Simulation summary

Task: estimate the r2SCAN+D3(BJ) result for Ta$_{2}$SnS$_{4}$Se$_{2}$ in P3m1.
Answer: volume 22 Å³/atom

Q: What does DD-RSH-CAM give for UCdO$_{4}$ in R$\bar{3}$m (+3% (0001) biaxial strain)?
A: The calculated band gap is 4.6 eV.

Task: estimate the MACE-MPA-0 (machine-learned potential) result for Zn$_{3}$V$_{2}$O$_{8}$ in R$\bar{3}$m (+2% (0001) biaxial strain).
Answer: volume 12 Å³/atom

Task: estimate the PET-OMat-S (machine-learned potential) result for Ti$_{6}$CrWFe$_{4}$ in I4/mmm.
Answer: shear modulus (Hill average) 77.32 GPa, Young's modulus (Hill average) 201.3 GPa, elastic constant C11 265.1 GPa, elastic constant C12 139.5 GPa, elastic constant C13 104.3 GPa and elastic constant C33 298.5 GPa

Q: What does DFT (LDA) give for W$_{4}$NbMo$_{5}$ in P4/mmm (in the unit cell of Ta$_{4}$NbMo$_{5}$) (remark: doubtful)?
A: The density of states within about 0.2 eV of the Fermi level is 0.629 states/eV per atom.

Task: estimate the DFT-r2SCAN result for BaSc$_{2}$HfO$_{6}$ in P4/mmm.
Answer: density 6.467 g/cm³, mean distance to the nearest neighbour 2.138 Å, lattice constant a 3.975 Å, lattice constant c 8.153 Å and mean distance from the Ba site to its 4 nearest neighbours 2.811 Å

Task: estimate the HSE06+D3 result for C$_{2}$H$_{12}$F$_{6}$N$_{6}$Ti in C2/m (-1.2% (001) biaxial strain).
Answer: calculated band gap 4.4 eV

Q: What does DFT-r2SCAN give for Fe$_{3}$Al$_{2}$Si in P$\bar{3}$m1?
A: The volume is 11 Å³/atom.